First-principles data

| compound | space group | theory | energy of mixing from Pb3ZnSTe3 and Pb3ZnSSe3 in the Amm2 structure [meV/atom] |
|---|---|---|---|
| Pb3ZnSTe2Se | Pm | HSE12 | 11.83 |